crystal & space group & case & theory & remark & result \\
\hline
low-cristobalite SiO$_{2}$(101) (single-silanol coverage: 4.9 nm⁻²) & - & band of the antisymmetric C-H stretch of CH3 bonded to N (the higher in wavenumber of 2 such; one mode per cell) at the reacting site after the step O-Hf(C5H5)(NMe2)2* → O-HfH(C5H5)(NMe2)* + MeN=CH2 (earlier: HfCp(NMe2)3 binds at O-H and loses NMe2 as HNMe2), 1.6 nm² cell & PBEsol & the product may have lower forms & average interatomic distance in the bonds that stretch 1.101 Å \\
pristine GaSb (110) facet & - & surface Ga atom (bonded to 3 Sb; 0.8 Å below the surface's top heavy atom; one of 6 alike) & HSE06 ΔSCF on r2SCAN+rVV10 geometries & its calibration, in a metal, may not carry over; less sure, as electrons probably drifted into a level that the hole pulls down & Ga 2p3/2 core-electron binding energy (CEBE) relative to vacuum after calibration to a single measured line 1121.86 eV \\
Ru(0001)-(2×2) with 0.25 ML of O in hcp sites & - & O atom (bonded to H and C; donating an H bond to O) of intact adsorbed CF3COOH, coverage 0.99 per nm² & RPBE ΔSCF on r2SCAN+rVV10 geometries & not checked against measurements & O 1s CLS with the bare substrate's work function added, vs. gaseous CF$_{3}$COOH (O site bonded to H and C) -2.98 eV \\
gas-phase dissociative electron attachment e⁻ + SnMe(OMe)2 → Sn(OMe)2 + CH3⁻ & - & - & PBE0-D3(BJ)//ωB97X-D3(BJ) & not checked against measurements & thermochemical threshold at 0 K 0.89 eV \\
[CoF(OH)(H$_{2}$O)$_{4}$]⁺(aq) & - & octahedral, singlet & ωB97M-V/SMD//B3LYP-D4 with no outer waters & - & IAO net charge q(Co) 1.51 e; q$_{IAO}$(F ligand) -0.69 e; average IAO charge per water ligand 0.18 e; net IAO charge on coordinated hydroxide -0.55 e; maximum hydrogen IAO charge 0.447 e \\
Cl segregated at the Σ9 (221)[1$\bar{1}$0] symmetric tilt grain boundary in fcc Ir & - & one solute atom per 0.89 nm² & RPBE & only its sign in r2SCAN was checked against measurements & solute-induced change in the work of separation per solute atom in the Rice-Wang model, lowest-energy site on either fracture surface (negative = embrittling) -4.84 eV \\
Si$_{2}$H$_{6}$_ad → 2 SiH$_{3}$_ad on Ni/Si-terminated NiSi(111) & - & - & RPBE//rev-vdW-DF2 & not checked against measurements & reaction energy with each species adsorbed separately -1.56 eV \\
the aqueous oxidation of the In-As bond of InCl2(H2O)-AsH2 (a cluster model of InAs) by H2O2 & - & 3 further explicit waters, etchant at 1 mol/L, multistep oxidation & r2SCAN-D4/SMD//B3LYP-D4 & this method missed its lab check; includes the metal's uptake of water; the metal may hold too few waters & complexation free energy at 25 °C (reactant complex minus separated reactants) 8.3 kJ/mol; Gibbs energy of the first transition state relative to the separated reactants (As-O forms, O-O breaks and 3 H transfers, 25 °C) 55.2 kJ/mol; Gibbs energy of the intermediate relative to the separated reactants (with the bond whole and no new group other than water on the metal after the oxidant has split, 25 °C) -256.7 kJ/mol; product-complex free energy at 25 °C, referenced to the free reactants -264.6 kJ/mol \\
amorphous TiO2 with 4.1 OH per nm² & - & reaction O-[C4H12NSi]* + Hf(NMe2)4 → O-Hf(NMe2)3* + [C4H12NSi]NMe2* (Hf(NMe2)4 = tetrakis(dimethylamido)hafnium) at a full inhibitor layer of bis(dimethylamino)dimethylsilane (bound by SiMe2(NMe2)2 + H* → SiC4H12N* + C2H7N; 2.0 per nm²), 1.46 nm² cell, gas at 10 Pa & transition-state theory on r2SCAN+rVV10 & not checked against measurements; from a constrained structure, not a true saddle; one patch of a glass that a learned potential made; the true top may be higher; with estimated vibrations & log10 of the prefactor of the reaction from the adsorbed state in s⁻¹ at 250 °C 9.2; log10 of the forward rate constant from the adsorbed state (s⁻¹) at 250 °C -0.3 \\
Si2N2O & Cmc21 & vacancy of O next to a vacancy of Si, charge 0, spin 1, about C1 symmetry, nucleus: Si with 1 O at 1.64 Å and 3 N at 1.71 to 1.74 Å, 4.55 Å from the atom with the most spin & PBEsol on HSE06 geometries & the ground state is unsure; the isotropic part lacks core polarization & Fermi-contact hyperfine coupling a for silicon-29 3.26 MHz; anisotropic part b of the silicon-29 hyperfine interaction (where A∥ = a + 2b) -1.04 MHz \\
the reaction SiCl3N(C(CH3)(NCH3))(CH3)* → SiCl2N(C(CH3)(NCH3))(CH3)* + Cl* on Ru/Si-terminated CsCl-type RuSi(110) & - & - & rev-vdW-DF2 & this method missed its lab check & energy of the activated complex relative to the reactant in the gas phase 0.02 eV \\
cubic copper (Cu) & Fm$\bar{3}$m, No. 225 & Ti-P pair (Ti on Cu's site and P on Cu's site), 108-site supercell, 3.57 Å apart, on lattice sites 3.57 Å apart, sharing 4 host neighbours & r2SCAN & - & shortest P-Cu interatomic distance 2.51 Å; offset Δr(P) from the lattice site 0.03 Å \\
a free-standing (111) film of 5 cation layers cut from cubic (Fm-3m) HfO2 & - & at -3% biaxial strain, bare, held to its symmetry & r2SCAN+rVV10 & this method missed its lab check; keeps its phase only while its symmetry is held & percentage change from bulk in the separation of cation layers 1 and 2 (labelled from the surface inwards, mean of upper and lower faces) -1.4 %; percentage change from bulk in the separation of cation layers 2 and 3 (labelled from the surface inwards, mean of upper and lower faces) 0.2 % \\
reaction SiH3N(C(CH3)(NCH3))(CH3)* → Me-amd* + SiH3* on Sc/Si-terminated ScSi(010) (axes c < a < b) & - & Me-amd: N,N'-dimethylacetamidinate & rev-vdW-DF2 & it probably has a faster way to split & N-Si bond length in the transition state (breaking bond) 2.33 Å; ν$_{imag}$ of the transition state (magnitude, slab frozen) 176 1/cm; transition-state net Bader charge of the adsorbate -1.38 e; E$_{ZPE}$(TS) − E$_{ZPE}$(IS) -0.06 eV \\
AlN(10$\bar{1}$0) with one OH adsorbed at each top-layer Al site and one H at each top-layer N site & - & Hf atom (bonded to 4 Cl, and to 2 O of the surface) of intact adsorbed HfCl4, coverage 1.08 per nm² & r2SCAN ΔSCF on r2SCAN+rVV10 geometries & not checked against measurements; the surface is metastable, as it has a lower form; less sure for a transition metal in a compound & Hf 4f7/2 binding energy shift relative to Hf bonded to 4 Cl in gas-phase HfCl$_{4}$ -2.32 eV; Hf 4f7/2 initial-state shift vs. Hf bound to 4 Cl in HfCl$_{4}$(g) -1.30 eV; final-state relaxation contribution to the Hf 4f7/2 chemical shift from hafnium bonded to 4 chlorine atoms in the free HfCl$_{4}$ molecule -1.02 eV \\
diamond cubic Si & Fd-3m & S on Si's site next to interstitial O, charge 0, Cs symmetry & PBEsol at r2SCAN's lattice & - & average distance between the defect O and its 2 neighbouring Si atoms in a supercell of 64 lattice sites sampled at a single k-point 1.680 Å; average distance between the defect S and its 2 neighbouring Si atoms in a supercell of 64 lattice sites sampled at a single k-point 2.238 Å \\
Ru(0001) surface covered by disordered RuO$_{2}$ with 3.8 OH/nm² (Ru native-oxide model) & - & reaction MoF6 → MoF5* + F*, 1.57 nm² cell & optB88-vdW//r2SCAN+rVV10 & r2SCAN+rVV10 missed its lab check on barriers; a lower path may exist; a structure isn't fully relaxed; its electronic state is in doubt; one patch of a glass that a learned potential made; the saddle may be that of another motion & E$_{TS}$ − E(separated reactants) -0.67 eV \\
one platinum atom on free-standing graphene with a double vacancy whose 4 edge atoms are replaced by oxygen & - & where it lands, in a periodic sheet of 70 atoms & r2SCAN+rVV10 & - & E$_{vac}$ − E$_{F}$ on the atom's side 4.10 eV \\
the reaction Ti(CH3CH(CH3)O)(NH3)* → Ti(NH3)* + CH3CH(CH3)O* on N/Ti-terminated TiN(100) & - & - & rev-vdW-DF2 & this method missed its lab check; the top lies below the separated reactants or products & forward barrier E$_{a}$,fwd, referenced to the adsorbed reactant 1.08 eV \\
hexagonal titanium diboride (TiB$_{2}$) & P6/mmm, No. 191 & dissolved W, rich limits set by the pure elements or spontaneous vacancies, ignoring other compounds & RPBE on r2SCAN geometries & not checked against measurements; may not be converged with the cell's size; this route is in doubt & equilibrium activation energy for diffusion by the interstitial mechanism, relative to its most stable site (Ti-rich limit) 12.28 eV; equilibrium activation energy for diffusion by the interstitial mechanism, relative to its most stable site (B-rich limit) 15.39 eV \\
a-SiOCN containing 11 at.% H (Si$_{40}$O$_{40}$N$_{18}$C$_{10}$H$_{14}$ cell) & - & one CH4 molecule, at one cell's lowest site, centred 2.76 Å from the nearest atom of the undisturbed glass, closest contact H to H 2.24 Å & r2SCAN+rVV10 & not checked against measurements; the glass is a bond-switching model & E$_{sol}$ (vs. free gas, < 0 if bound) -0.38 eV; vibrational zero-point contribution to the solution energy E$_{sol}$ 0.03 eV \\
zinc oxide (ZnO) & - & H substitutional on O (H$_{\mathrm{O}}$), charge +1, no free-carrier scattering, 1e20 defects/cm³, averaged over directions & HSE06 (partly with r2SCAN force constants) + T-matrix and Boltzmann transport & the same calculation in r2SCAN missed its lab check on dopants that give free carriers; the defect's scattering is probably a little low; rough, as an atom is too loosely held to be harmonic & lattice thermal conductivity at 300 K with a boundary scattering length of 20 nm 9.05 W m⁻¹ K⁻¹; lattice thermal conductivity at 300 K with a boundary scattering length of 100 nm 15.3 W m⁻¹ K⁻¹; lattice thermal conductivity at 300 K with a boundary scattering length of 1000 nm 22.0 W m⁻¹ K⁻¹ \\
β-Si3N4 & P63/m & Sb on Si's site, net spin 1 μB at charge 0 and 0 μB at charge -1, in a metastable form at charge 0 & HISS + one-dimensional multiphonon theory with HSE06 coupling & it has rearranged away from the named sites; one charge is never the lowest (negative U); from an extrapolated curve; other routes probably dominate; near or past the s-wave limit, so it only shows fast capture; such values missed their lab check badly, and real capture can be far faster & direct multiphonon-emission cross section for valence-band hole capture at 300 K, q = -1 2.1e-16 cm² \\
Al(Me-amd)(C$_{2}$H$_{5}$)$_{2}$/IrAl(110) (Al/Ir termination) & - & Me-amd: N,N'-dimethylacetamidinate & r2SCAN+rVV10//rev-vdW-DF2 & the same calculation in rev-vdW-DF2 missed its lab check on binding energies & adsorption free energy in the harmonic approximation at 200 °C and 10 Pa -0.65 eV; adsorption free energy in the harmonic approximation at 300 °C and 10 Pa -0.28 eV; adsorption free energy in the harmonic approximation at 400 °C and 10 Pa 0.08 eV \\
an isolated pair of neutral Al and Mn atoms & - & lowest electronic state found, relative to the separate atoms & scalar-relativistic MP2 & not checked against measurements; less sure, as one determinant describes the pair poorly & E$_{int}$ at R = 0.8 Å 157.9 eV; E$_{int}$ at R = 1.1 Å 38.51 eV \\
cubic nickel disilicide (NiSi$_{2}$) & Fm$\bar{3}$m, No. 225 & free-standing 0.31 nm thick (111) film, 3 atomic layers, both faces Si-terminated and cut 0.78 Å above the next Ni layer, 300 K, current along [10-1] & RPBE on rescaled r2SCAN geometries & not checked against measurements & conductance per unit width in the ballistic limit 4.29 G₀/nm; specific ballistic conductance G$_{b}$/A 1.05 ×10¹⁵ S/m²; ratio of ballistic conductance per cross-sectional area to that of the bulk 1.76; σ/σ$_{bulk}$ (same constant τ) 1.60 \\
m-zirconia & - & Au substitutional on Zr (Au$_{\mathrm{Zr}}$), in its lowest form at each charge & r2SCAN & not checked against measurements & relaxation volume in charge state -1 with the Fermi level at the valence band maximum 3.4 Å³; relaxation volume at charge -1, Fermi level at the bottom of the conduction band 3.3 Å³; change in formation energy per unit tensile biaxial strain in the (001) plane for charge state -1 with the Fermi level at the valence band maximum -139 meV/%; ∂E$_{form}$/∂ε for [100] uniaxial loading with free lateral relaxation, tensile strain positive, charge -1, Fermi energy at the VBM -18 meV/% \\
gas-phase dissociation CoCl2(NCMe) → CoCl2 + MeCN & - & NCMe: acetonitrile & PBE0-D3(BJ)//ωB97X-D3(BJ) & not checked against measurements & 0 K bond dissociation energy 0.91 eV \\
formation of the neutral complex [Co(C$_{4}$H$_{5}$NO$_{4}$)(H$_{2}$O)$_{3}$] from [Co(H$_{2}$O)$_{6}$]²⁺ and C$_{4}$H$_{5}$NO$_{4}$²⁻ with release of 3 H$_{2}$O in aqueous solution & - & ligand, in any protonation state: iminodiacetate & PBE0-D3(BJ)/SMD//B3LYP-D4 with no outer waters & the same calculation in ωB97M-V/SMD missed its lab check; the method's mean absolute error on like measurements is 8.8 log units & log10 of the stability constant at 25 °C 21.5 \\
the aqueous cleavage of the Si-C bond of Si(OH)F2-CH2SiH3 (a cluster model of SiC or SiCO) by OH⁻ & - & 3 further explicit waters, etchant at 1 mol/L, associative path & DLPNO-CCSD(T)/CBS//B3LYP-D4 plus ωB97M-V/SMD solvation & this method missed its lab check; the change with temperature is unreliable & log10 of the per-bond transition state theory rate in s⁻¹ at 80 °C in 1 M etchant -6.1 \\
alpha-tin monoxide & - & N substitutional on O (N$_{\mathrm{O}}$) & r2SCAN+rVV10 & - & Bader charge of the N atom in charge state -1 -1.62 e \\
low-density a-InGaZnO$_{4}$ model with ρ = 4.75 g·cm⁻³ & - & Ga atom (bonded to 4 O; 3.06 Å from the defect) at interstitial H (charge -1; as a hydroxyl; nearest metals Ga at 2.4 Å, In at 2.5 Å, In at 2.6 Å, In at 2.8 Å and Ga at 3.0 Å) & r2SCAN & such values missed their lab check; a learned potential made the glass; it may ionize in a larger cell; metals trap two of the electrons, and in HSE06 such forms are almost never as stable as charge +1 & nuclear quadrupole coupling constant C_Q of ⁷¹Ga 16.8 MHz; electric field gradient asymmetry parameter 0.75 \\